Q: What does r2SCAN+rVV10 give for Al(111)-supported Mn5 cluster (lowest-energy flat-lying configuration)?
A: The minimum Mn-Mn interatomic distance in the cluster is 2.61 Å, the shortest distance to a surface Al atom is 2.53 Å, the Hirshfeld net spin population N↑ − N↓ of the cluster is 12.9 μB and the adhesion energy relative to the free cluster frozen in its supported geometry (positive = bound) is 8.68 eV.

Q: What does r2SCAN+rVV10 give for a 2-atom Mn cluster on α-cristobalite SiO2(101) with 4.9 F per nm² (lowest flat-lying form)?
A: The minimum Mn-Mn interatomic distance in the cluster is 2.58 Å, the shortest distance to a surface F atom is 2.02 Å, the Bader net charge on the supported cluster (positive = electron-deficient) is 1.18 e, the Hirshfeld net spin population N↑ − N↓ of the cluster is 0.0 μB and the adhesion energy relative to the free cluster frozen in its supported geometry (positive = bound) is 0.77 eV.